We ran B2GP-PLYP-D3(BJ)//ωB97X-D3(BJ) on the gas-phase dissociative electron attachment e⁻ + OMCTS → C8H23O4Si4 (SMILES [CH2][Si]1(C)O[Si](C)(C)O[Si](C)(C)O[Si](C)(C)O1) + H⁻ (parent molecule: octamethylcyclotetrasiloxane) (remark: not checked against measurements) and found that its thermochemical threshold at 0 K is 3.74 eV.
When the dissociative attachment process e + MoO2FCl → F⁻ + MoO2Cl in the gas phase is calculated with B2GP-PLYP-D3(BJ)//ωB97X-D3(BJ) (remark: not checked against measurements), the thermochemical threshold at 0 K is 2.28 eV.
When the gas-phase dissociative ionization e⁻ + SiH2(OiPr) → SiH(OiPr) + H⁺ + 2 e⁻ is calculated with B2GP-PLYP-D3(BJ)//ωB97X-D3(BJ) (remark: not checked against measurements), the thermochemical threshold at 0 K is 15.87 eV.
When the gas-phase dissociative electron attachment e⁻ + SiH2(NEtMe) → SiH2⁻ + NEtMe is calculated with r2SCAN-D4//ωB97X-D3(BJ) (remark: not checked against measurements), the thermochemical threshold at 0 K is 1.69 eV.
When the gas-phase dissociative electron attachment e⁻ + Ta(NtBu)(NEtMe)3 → Ta(NtBu)(NEtMe)2⁻ + NEtMe is calculated with B2GP-PLYP-D3(BJ)//ωB97X-D3(BJ) (remark: not checked against measurements), the thermochemical threshold at 0 K is 3.61 eV.
When the gas-phase dissociative ionization e⁻ + GeH2(PMe3) → GeH2 + PMe3⁺ + 2 e⁻ is calculated with CCSD(T)//ωB97X-D3(BJ) (remark: not checked against measurements), the thermochemical threshold at 0 K is 9.28 eV.
When the gas-phase dissociative electron attachment e⁻ + Sn(iPr)(NMe2)3 → Sn(iPr)(NMe2)2 + NMe2⁻ is calculated with PBE0-D3(BJ)//ωB97X-D3(BJ) (remark: not checked against measurements), the thermochemical threshold at 0 K is 1.92 eV.
When the dissociative attachment process e + IrO2Cl → Cl⁻ + IrO2 in the gas phase is calculated with CCSD(T)//ωB97X-D3(BJ) (remark: not checked against measurements; some of this molecule's thresholds have a large triples correction), the thermochemical threshold at 0 K is -0.10 eV.
We ran PBE0-D3(BJ)//ωB97X-D3(BJ) on the gas-phase dissociative ionization e⁻ + Hf(EtCp)(NMe2) → Hf(EtCp) + NMe2⁺ + 2 e⁻ (remark: not checked against measurements; a ground state's spin is unsure; the ion is taken intact, though it has a lower isomer) and found that its thermochemical threshold at 0 K is 12.46 eV.
When the gas-phase dissociative ionization e⁻ + MgCl(OtBu) → MgCl⁺ + OtBu + 2 e⁻ is calculated with PBE0-D3(BJ)//ωB97X-D3(BJ) (remark: not checked against measurements), the thermochemical threshold at 0 K is 11.68 eV.
When the gas-phase ion-pair formation e⁻ + iPrOH → CH3CH(CH2)OH⁺ (rearranged) + H⁻ + e⁻ (parent molecule: isopropanol) is calculated with ωB97M-V//ωB97X-D3(BJ) (remark: not checked against measurements), the thermochemical threshold at 0 K is 9.22 eV.
We ran r2SCAN-D4//ωB97X-D3(BJ) on gas-phase negative ion formation via e⁻ + FeF3 → FeF2⁻ + F (remark: not checked against measurements) and found that its thermochemical threshold at 0 K is 2.41 eV.